[Stillinger-Weber (force field)] ordered Cd0.6Zn0.4Se0.2Te0.4S0.4 (Pm): average volume per atom = 26.7 A^3/atom
[r2SCAN meta-GGA] PtRb4AsP (C2/m): average volume per atom = 39.1 A^3/atom
[DFT (PBEsol)] ScZn2As2 (P-3m1): average volume per atom = 18.5 A^3/atom
[rev-vdW-DF2] ordered Bi2Te0.5S2.5 (Pmn21): average volume per atom = 26.7 A^3/atom
[PET-OMAD-S (machine-learned potential)] ordered Ge0.5Sn0.5Se0.375S0.125Te0.5 (Pm): average volume per atom = 26.0 A^3/atom
[PET-MAD-S 1.6 (machine-learned potential)] PbGeSi7C (Pm): average volume per atom = 20.1 A^3/atom
[r2SCAN+rVV10] AlCo2Zr2 (P4/mbm): average volume per atom = 15.8 A^3/atom
[r2SCAN meta-GGA] Tl2CaBr4 (C2/m): average volume per atom = 34.7 A^3/atom
[r2SCAN meta-GGA] CrCsTe2 (R-3m): average volume per atom = 33.0 A^3/atom
[r2SCAN meta-GGA] Hf3Te (I-4): average volume per atom = 22.0 A^3/atom
[r2SCAN meta-GGA] Cu2Al4AsPSe4 (C222): average volume per atom = 21.6 A^3/atom
[r2SCAN meta-GGA] Ti6C3N2 (C2/m): average volume per atom = 10.8 A^3/atom
[DFT (PBEsol)] ordered W0.5Mo0.5GeSi (Amm2): average volume per atom = 14.1 A^3/atom
[PET-OMat-S (machine-learned potential)] InRhLa (P-62m): average volume per atom = 23.6 A^3/atom
[DFT (PBEsol)] Cd2Pd3Ag3 (Fmmm): average volume per atom = 16.3 A^3/atom
[DFT (PBEsol)] Co4Fe3 (Fmmm): average volume per atom = 10.8 A^3/atom